Formula; Symmetry; System; Method; CBM effective mass [m0]; experimental value
rhombohedral MgZn₄S₅; R3m; ε_biax = +3% in the (0001) plane; PBE+D3(BJ); 0.18; -
tetragonal SnSi₂C₃; I4̄m2; ε_biax = +1.2% in the (001) plane; SCAN; 0.29; -
monoclinic Sc₂GaAl₃N₆; Cm; -; DFT (PBEsol); 0.43; -
trigonal In₃BN₄; P3m1; -; DFT-LDA; 0.07; -
corundum-type In₂O₃; -; ε_biax = +0.5% in the (101̄0) plane; DFT (PBE); 0.14; unstrained In2O3 (Ia-3): electron mass = 0.3 m_e (density-of-states)
Cd3ZnS4; Pm; -; DFT (PBEsol); 0.13; -
ZnPb₂O₃; -; nanosheet, in the unit cell of ZnSn₂O₃; DFT (PBE); 0.49; -
trigonal LiSbS₂; P3m1; -; r2SCAN+D3(BJ); 0.89; -
trigonal Mg₂Cd₄Se₃Te₃; P3m1; -1.6% strain applied along the [112̄0] axis; DFT (PBEsol); 0.09; -
monoclinic YAl₃O₆; C2/m; (001)-plane biaxial strain: -3.6%, cell clamped out of plane; DFT (PBE); 0.41; -
2H-WSe2; P63/mmc; +1% biaxial strain in the (0001) plane, other dimensions held; DFT-LDA; 0.46; -
monoclinic Cd₅S₃Se₂; Cm; (001)-plane biaxial strain: +3%, cell clamped out of plane; DFT (PBE); 0.08; -